Simulation summary

crystal; system; theory; remark; result
gaseous ZrHCl2; name: dichlorohydridozirconium; ωB97M-V//ωB97X-D3(BJ); "a ground state's spin is unsure; spin-contaminated"; ΔE for anion relaxation from the neutral equilibrium structure -0.18 eV
gaseous RhI4; name: rhodium tetraiodide; ωB97M-V//ωB97X-D3(BJ); a ground state's spin is unsure; ΔE for anion relaxation from the neutral equilibrium structure -0.31 eV
gaseous AsO(OH)2; name: dihydroxooxoarsenic; ωB97M-V//ωB97X-D3(BJ); -; ΔE for anion relaxation from the neutral equilibrium structure -0.72 eV
gaseous ReCl3; name: rhenium trichloride; ωB97M-V//ωB97X-D3(BJ); "a ground state's spin is unsure; the ion may have a lower form"; ΔE for anion relaxation from the neutral equilibrium structure -0.16 eV
gaseous Co(CO)2(NO); name: dicarbonyl(nitrosyl)cobalt; ωB97M-V//ωB97X-D3(BJ); spin-contaminated; ΔE for anion relaxation from the neutral equilibrium structure -0.42 eV
gaseous PtH; name: platinum monohydride; ωB97M-V//ωB97X-D3(BJ); -; ΔE for anion relaxation from the neutral equilibrium structure 0.00 eV
gaseous Zn(dmae); name: (2-dimethylaminoethoxo)zinc; ωB97M-V//ωB97X-D3(BJ); -; anion energy at the rearranged equilibrium geometry minus that at the neutral geometry -0.50 eV
gaseous CoI(CO); name: carbonyliodocobalt; ωB97M-V//ωB97X-D3(BJ); spin-contaminated; ΔE for anion relaxation from the neutral equilibrium structure -0.28 eV
gaseous NH; name: imidogen; ωB97M-V//ωB97X-D3(BJ); -; ΔE for anion relaxation from the neutral equilibrium structure 0.00 eV
gaseous Sn(CH2SiMe3)Cl3; name: trichloro(trimethylsilylmethyl)tin; ωB97M-V//ωB97X-D3(BJ); -; ΔE for anion relaxation from the neutral equilibrium structure -1.52 eV
gaseous WOI; name: iodooxotungsten; ωB97M-V//ωB97X-D3(BJ); a ground state's spin is unsure; ΔE for anion relaxation from the neutral equilibrium structure -0.12 eV
gaseous YCl3(AsH3); name: (arsine)trichloroyttrium; ωB97M-V//ωB97X-D3(BJ); -; ΔE for anion relaxation from the neutral equilibrium structure -0.63 eV